DFT results

With DFT (PBEsol), we obtain for the (100) face of TiNiSi<sub>2</sub> in Pmmn (3.8-Å-thick slab) a surface energy σ of 1.61 J m-2. Calculations on the (11-20) face of InGaAlP<sub>3</sub> in P3m1 (4.0-Å-thick slab) with DFT (PBEsol) yield a surface energy σ of 0.65 J m-2.